Calculated properties

Compound & Space group & System & Functional & Remark & Result \\
\hline
gas-phase dissociative ionization e⁻ + SiCl3(dmp) → SiCl2(dmp) + Cl⁺ + 2 e⁻ & - & dmp: 3-dimethylaminopropyl & PBE0-D3(BJ)//ωB97X-D3(BJ) & not checked against measurements & thermochemical threshold Eth(0 K) 17.35 eV \\
B2 ruthenium monoaluminide & - & Pd_Ru center & PBEsol & not checked against measurements & defect relaxation volume 0.9 Å3; formation energy sensitivity to equibiaxial tensile strain in the (001) plane, ∂E_form/∂ε -13 meV/%; slope of defect formation energy vs. axial tensile strain, uniaxial stress in the [100] direction -4 meV/% \\
C substituting for O, with F added, near the a-Al2O3/a-InGaZnO4 interface & - & 1.2 Å into the amorphous InGaZnO4 from interface 1 & HISS & one site in one model; one charge is only metastable; the glass itself may hold the carrier; a nearby site is lower; a lower state of another sort isn't counted; includes a wider rearrangement of the stack; the same calculation in HSE06 missed its lab check & Fermi level above the amorphous InGaZnO4 VBM at which charge states +3 and +2 have equal formation energy 4.54 eV; Fermi level above the amorphous InGaZnO4 VBM at which charge states +3 and +1 have equal formation energy 3.93 eV \\
regular Si-Si bond with added H near the interface of nitrided SiO2 on Si(001) & - & 1.2 Å into the Si from interface 1 & r2SCAN & one site in one model; the same calculation in HSE06 missed its lab check & energy of the +1/-1 charge transition level above the valence-band maximum of silicon 0.58 eV \\
aqueous-phase Ti–N bond scission by F⁻ in the model cluster Ti(OH)3-NHTi(OH)3 for the oxidised surface of titanium nitride & - & 3 further explicit waters, etchant at 1 mol/L, a path on which the metal first binds the new group & ωB97M-V/SMD//B3LYP-D4 & this method missed its lab check; includes the metal's uptake of water; the metal may hold too few waters; forms with a further bridge, which can be much lower, were left out & electronic energy of the entrance-channel complex relative to the separated-reactant asymptote -110.1 kJ/mol; electronic energy of the first saddle point (Ti–F bond formation) measured from the separated reactants -103.3 kJ/mol; Eel(intermediate) − Eel(separated reactants) with the bond intact and a new non-H2O ligand on the metal -133.4 kJ/mol; ΔE_elec of the Ti–N bond-breaking transition state TS2 vs. separated reactants -106.6 kJ/mol; electronic energy of the exit-channel complex relative to the separated-reactant asymptote -160.1 kJ/mol \\
an isolated pair of neutral Mg and Kr atoms & - & lowest electronic state found, relative to the separate atoms & scalar-relativistic MP2 & not checked against measurements & pair interaction energy at an interatomic distance of 0.2 Å 8262.7 eV; pair interaction energy at an interatomic distance of 0.25 Å 5182.0 eV; pair interaction energy at an interatomic distance of 0.3 Å 3389.5 eV; pair interaction energy at an interatomic distance of 0.35 Å 2306.6 eV; pair interaction energy at an interatomic distance of 0.4 Å 1634.0 eV; pair interaction energy at an interatomic distance of 0.45 Å 1201.0 eV \\
first transition state in the aqueous cleavage of the Si-N bond of Si(OH)3-NH2 (a cluster model of silicon nitride) by HF with HCl & - & 3 further explicit waters, etchant at 1 mol/L, its parts already together, associative path; at this point: Si-F forms and H transfer & ωB97M-V/SMD//B3LYP-D4 & - & Wiberg bond index of the Si–N bond to the leaving group 0.50; q_IAO(central Si) 1.91 e; intrinsic atomic orbital (IAO) charge of the departing nitrogen -0.78 e; Wiberg index of the developing Si···F bond 0.17 \\
aqueous-phase conversion of [Al(H2O)6]³⁺ to [Al(C4H4O6)(H2O)4]⁺ by uptake of C4H4O6²⁻ and loss of 2 H2O & - & ligand, in any protonation state: L-tartrate & ωB97M-V/SMD//B3LYP-D4 with 12 explicit outer waters & this method missed its lab check; the method's mean absolute error on like measurements is 1.8 log units & log10 K_assoc at T = 25 °C 7.0; standard reaction Gibbs energy at 25 °C -40.0 kJ/mol \\
loss of one CH3C(CH2)CH3 ligand from Ti(CH3C(CH2)CH3)Cl3* to form TiCl3* and CH3C(CH2)CH3* on aluminum-terminated Al3Ti(110) & - & - & r²SCAN+rVV10//rev-vdW-DF2 & the same calculation in rev-vdW-DF2 missed its lab check; may include the slab's own magnetism; the barrier may be far too high, as the path may not begin at the reactant's lowest pose & forward activation barrier from the adsorbed reactant 0.45 eV \\
InGaZnO4 quenched into the amorphous state at 270 K ps⁻¹ & - & In atom (with a share of the trapped electrons; neighbours O at 2.11, 2.14 and 2.37 Å; nearest metal In at 3.08 Å; 1.81 Å from the defect) at an O vacancy (charge 0; the missing O was bonded to 2 In and 1 Ga; nearest metals In at 1.7 Å, In at 1.8 Å, Ga at 2.4 Å, Ga at 3.5 Å and In at 3.7 Å) & LAK on r²SCAN geometries & such values missed their lab check, which had only other elements; a learned potential made the glass; includes a lasting rearrangement of the glass & nuclear quadrupole interaction constant C_Q(¹¹⁵In) 385 MHz; asymmetry ηQ of the quadrupole coupling tensor 0.59 \\
diamond cubic elemental silicon & - & Ta_i center, charge +2, spin 3/2, about Td symmetry, nucleus: Ta with 10 Si at 2.49 to 2.79 Å, part of the defect and with the most spin & r²SCAN on HSE06 geometries & sensitive to the k-mesh & Voronoi atomic spin population ρ 0.955 electrons \\
N interstitial at the Σ5 (310)[001] symmetric tilt grain boundary in CsCl-type IrAl & - & one solute atom per 0.85 nm² & r2SCAN & not checked against measurements & lowest segregation energy relative to an interstitial site in bulk IrAl (negative = favored) -2.97 eV \\
vapor-phase conversion of SnCl2 and Zn(C2H5)2 into Sn(C2H5)Cl and Zn(C2H5)Cl by exchange of ligands & - & - & collision-limit rate theory on CCSD(T)//ωB97X-D3(BJ) & not checked against measurements; no saddle was found, and the real rate may be far lower & decadic logarithm of an upper limit on the reaction rate constant in cm³ per molecule per second at 100 °C in the high-pressure limit -9.6; decadic logarithm of an upper limit on the reaction rate constant in cm³ per molecule per second at 200 °C in the high-pressure limit -9.6; decadic logarithm of an upper limit on the reaction rate constant in cm³ per molecule per second at 300 °C in the high-pressure limit -9.5; decadic logarithm of an upper limit on the reaction rate constant in cm³ per molecule per second at 400 °C in the high-pressure limit -9.5 \\
LiIrIn2 & Fm-3m & (111) top surface, current along [10-1], single crystal with fully diffuse surfaces & r²SCAN + a Boltzmann size-effect model & not checked against measurements; its bulk resistivity comes from a calculation that missed its lab check & thin-film resistivity at 295 K and 5 nm thickness 18.5 μΩ·cm; thin-film resistivity at 295 K and 10 nm thickness 13.7 μΩ·cm; thin-film resistivity at 295 K and 20 nm thickness 11.2 μΩ·cm \\
hydroxyl-covered monoclinic HfO2(-111) with OH densities of 2.3 nm⁻² (terminal) and 2.3 nm⁻² (bridging) & - & surface Hf atom (bonded to 6 O, and to I of the adsorbate; 1.6 Å below the adsorbate-free surface's top heavy atom) beside intact adsorbed EtI, coverage 0.76 per nm² & r²SCAN+rVV10 & - & shortest Hf–O bond 2.03 Å; distance from Hf to its farthest bonded O neighbor 2.25 Å; Hf–I bond length to the adsorbate 3.20 Å \\
gas-phase dissociative electron attachment e⁻ + TiPhCl3 → TiPhCl2⁻ + Cl & - & - & B2GP-PLYP-D3(BJ)//ωB97X-D3(BJ) & not checked against measurements & thermochemical threshold Eth(0 K) 2.65 eV \\
SiIN(CH3)2* → N(CH3)2* + SiI* on Si-terminated tetragonal MoSi2(112) & - & - & harmonic transition-state theory on rev-vdW-DF2 & this method missed its lab check on barriers & log₁₀ of the forward rate constant kf (s⁻¹) at 200 °C 11.8; log₁₀ of the forward rate constant kf (s⁻¹) at 300 °C 12.0; log₁₀ of the forward rate constant kf (s⁻¹) at 400 °C 12.2 \\
hafnon (hafnium(IV) silicate) & - & V_Hf–H_i pair, charge -3, atom: O with 1 Si at 1.59 Å and 1 Hf at 2.06 Å, 2.2 Å from the defect & HSE06 ΔSCF on r²SCAN geometries & such values missed their lab check & O 1s core-level shift relative to the perfect crystal -2.19 eV \\
gaseous GaCl(OMe)⁻ & - & singlet, anion of: chloro(methoxo)gallium & ωB97X-D3(BJ) & - & interatomic distance d(Ga-Cl) 2.432 Å; interatomic distance d(Ga-O) 1.881 Å; θ_Cl-Ga-O 99 deg \\
wurtzite gallium mononitride & - & Ag_i center, in its lowest form at each charge & HSE06 & not checked against measurements & relaxation volume ΔV_rel of the +1 charge state, Fermi energy at the valence band edge 19.5 Å3; V_rel (q = +1, EF = CBM) 25.6 Å3; slope of defect formation energy vs. (001) biaxial tensile strain, charge state +1, Fermi level at VBM -323 meV/%; dE_f/dε for uniaxial stress ∥ [100] (ε > 0 in tension, q = +1, EF = E_VBM, min. over orientations) -115 meV/%; upper limit over orientations of the formation energy vs. tensile strain slope, uniaxial stress along [100], charge +1, Fermi energy at the valence band edge -99 meV/% \\
[Fe(C2O4)(OH)(H2O)3] (solvent: water) & - & octahedral, sextet, ligand bound by 2 carboxyl O; ligand, in any protonation state: oxalate & B3LYP-D4/C-PCM with no outer waters & - & length of the shortest bond between Fe and a carboxyl O of the ligand 1.996 Å; longest Fe–O(carboxyl) bond length 2.060 Å; bond length R(Fe–OH) 1.848 Å; shortest Fe–O(water) distance 2.140 Å; longest Fe–water bond distance 2.147 Å \\
cubic Laves phase ZrMo2 & - & r2SCAN structure & PBEsol & - & resistivity–mean free path product, constant-λ approximation 11.8 ×10⁻¹⁶ Ω m² \\
the gas-phase reaction Ru(EtCp)2 + H2 → Ru(EtCp)H + EtCpH & - & - & ωB97M(2)//PBE0-D3(BJ) & not checked against measurements; the saddle lies below the separated products; oxidative addition wasn't searched & enthalpy of activation at 298 K (one step, relative to separated reactants) 296.3 kJ/mol \\
indium-doped AlN, hexagonal BN-like polymorph with planarity enforced, 50% cation-site doping & - & stress-free, one quasi-random Al24In24N48 cell & r2SCAN & not checked against measurements & a 3.505 Å; c 4.634 Å \\